## melt-quenched amorphous InGaZnO₄ (quench rate 270 K/ps), O atom (bonded to 2 In and 1 Ga; 3.90 Å from the defect) at an O vacancy (charge +2; the missing O was bonded to 2 In and 2 Zn; nearest metals In at 2.4 Å, Zn at 2.4 Å, In at 2.4 Å, Zn at 2.5 Å and Zn at 3.2 Å)
HSE06 on r2SCAN geometries results
remark: such values missed their lab check; a learned potential made the glass
¹⁷O NMR quadrupolar coupling parameter C_Q: 5.78 MHz

## V_O at the 180° (010) domain wall in orthorhombic Pca2_1 HfO₂, with the tetragonal pattern reversed and the polar layers in register, which is locally Pbca, charge +2, defect at (0.25, 0.25, 0.25) of the non-polar parent's cell, 4-fold O site, one defect per 53 Å² of wall
r2SCAN+rVV10 results
remark: not checked against measurements; uncorrected for its images' field, which can attract the wall
energy of attraction between the defect and the domain wall (negative if they repel): -0.004 eV
absolute difference in defect energy between the two domains: 0.000 eV